First-principles data

Calculations on Pm₂TbIn₃Se₆ (C2/m, #12) with r2SCAN+rVV10 yield a density of states effective mass for electrons of 2.3 mₑ, an effective density of states for electrons at room temperature of 8.8e+19 cm^-3, an energy offset of the second conduction band from the first of 0.27 eV, a m_h* of 0.23 mₑ, a m_dh* of 0.24 mₑ and an effective density of states in the valence band at room temperature of 3e+18 cm^-3.
Calculations on Y₂BiOsO₈ (Cmmm, #65) with DFT-HSE06 yield a calculated E_g of 0.00 eV.